[PBEsol] Sc4Ti2MgZnN2 (space group I4/mmm, no. 139) (remark: doubtful: the cell and its end members may not have kept one structure): energy of mixing ΔE_mix (reference states: Sc2TiZnN and Sc2TiMgN, both in space group P4/mmm) = 11.46 meV per atom